DFT results

amorphous InGaZnO4, Zn atom (bonded to 4 O; 2.91 Å from the defect) at an O vacancy (charge +2; the missing O was bonded to 1 In, 1 Ga and 1 Zn; nearest metals In at 2.1 Å, Zn at 2.2 Å, Ga at 2.4 Å, Zn at 2.9 Å and Zn at 3.0 Å)
functional: HSE06 on r2SCAN geometries
remark: such values missed their lab check; a learned potential made the glass
⁶⁷Zn C_Q: 35.5 MHz

gas-phase ion-pair formation e⁻ + HfF4(NMe3) → HfF4⁻ + NMe3⁺ + e⁻
functional: B2GP-PLYP-D3(BJ)//ωB97X-D3(BJ)
remark: not checked against measurements
0 K thermochemical threshold energy: 8.62 eV

amorphous SiO2 with 4.1 OH per nm², etch step (*O)Si(OH)3 + H2O(g) → *OH + Si(OH)4(g) (H2O breaking the last Si-O back bond; once the site has reacted with 1 H2O), at a site where one Si atom starts bonded to O at 1.61, O at 1.62, O at 1.63, O at 1.64 Å, 1.45 nm² cell
functional: transition-state theory on ωB97M-V//r2SCAN+rVV10 with a CCSD(T) cluster correction
remark: r2SCAN+rVV10 missed its lab check on barriers; a higher saddle may lie on the way; one patch of a glass that a learned potential made; one site of one small amorphous model; the surface is metastable, as it has a lower form
lg(r/s⁻¹) per free surface site at 25 °C, starting from the gas at a pressure of 1 Torr: -15.7
lg(r/s⁻¹) per free surface site at 250 °C, starting from the gas at a pressure of 1 Torr: -8.2
lg(r/s⁻¹) per free surface site at 600 °C, starting from the gas at a pressure of 1 Torr: -4.0
log10 k_ads→TS (s⁻¹) at 25 °C, adsorbed state as reactant: -15.3
log10 k_ads→TS (s⁻¹) at 250 °C, adsorbed state as reactant: -3.3
log10 k_ads→TS (s⁻¹) at 600 °C, adsorbed state as reactant: 3.0

cyclo-CH(CH2CH3)CH2CH2CH2CH2 adsorption structure on Rh(211)
functional: detailed balance with unit sticking on rev-vdW-DF2
remark: this method missed its lab check on binding energies
lg(k_des/s⁻¹) at T = 200 °C: 6.3
lg(k_des/s⁻¹) at T = 300 °C: 8.2
lg(k_des/s⁻¹) at T = 400 °C: 9.4

clean Ru(0001) surface versus an a-SiO2 surface with 4.1 OH groups per nm², initial uptake of (diisopropylamino)silane after the inhibitor aniline (100 Pa; a layer with a one-molecule gap in each cell wherever it stays), precursor pressure at the surface 10 Pa
functional: transition-state theory on rev-vdW-DF2//r2SCAN+rVV10 (no better than guessing on published processes)
remark: this method missed its lab check on sticking probabilities; first steps on ideal surfaces, not a film's selectivity; one patch of a glass that a learned potential made; the reference surface relaxed to a lower form; the slab has a lower form; this approach missed its lab check on selectivity; uptake on Ru(0001) may be too high
log10 of the uptake rate ratio of Ru(0001) to SiO2 at 150 °C: 0.1
log10 of the uptake rate ratio of Ru(0001) to SiO2 at 250 °C: 1.0
log10 of the uptake rate ratio of Ru(0001) to SiO2 at 350 °C: 1.9

w-GaN:B with B at 16.7% of cation sites, Ga40B8N48 SQS (one configuration), (0001) film strained biaxially by +1%, homogeneous +P to -P or reverse switching through the layered hexagonal structure
functional: LDA
spontaneous polarization Ps (half the switched charge along c): 141.9 μC/cm2

HI on the Si-terminated (10-12) surface of TaSi2
functional: optB88-vdW//rev-vdW-DF2
remark: the same calculation in rev-vdW-DF2 missed its lab check
adsorption energy E_ads (negative = bound): -0.38 eV

Ti2Rh6B in Fm-3m, DFT-r2SCAN optimised crystal structure
functional: r²SCAN
average carrier speed at the Fermi level: 4.70 ×10⁵ m/s

O-site vacancy in amorphous quaternary In–Ga–Zn–O, In:Ga:Zn = 3:1:1, averaged over 6 sites, each O site surrounded by 2 In + 2 Zn, Fermi level at the conduction band minimum, referenced to ½O2
functional: HSE06
remark: a learned potential made the glass; not checked against measurements; some of its traps are shallow in r2SCAN, and may ionise in a larger cell
E^f (q = 0): 3.43 eV

dissociation of adsorbed PF3 into adsorbed PF2 and F on Ru(0001)
functional: optB88-vdW//rev-vdW-DF2
remark: the same calculation in rev-vdW-DF2 missed its lab check
ETS − EIS, with the adsorbed reactant as initial state: 0.94 eV
apparent activation energy relative to the gas-phase reactant: -0.86 eV

[TiO(H2O)5]²⁺ + H3PO4 ⇌ [TiO(H3PO4)(H2O)4]²⁺ + H2O in water, ligand, in any protonation state: phosphate
functional: PBE0-D3(BJ)/SMD//B3LYP-D4 with 12 explicit outer waters
remark: not checked against measurements, and ωB97M-V/SMD's mean absolute error on binding constants is 1.8 log units
log_10 K (25 °C): -0.9

the gas-phase dissociative ionization e⁻ + InMe2(dmp) → InMe(dmp)⁺ + CH3 + 2 e⁻, dmp: 3-dimethylaminopropyl
functional: B2GP-PLYP-D3(BJ)//ωB97X-D3(BJ)
remark: not checked against measurements
0 K thermochemical threshold energy: 7.60 eV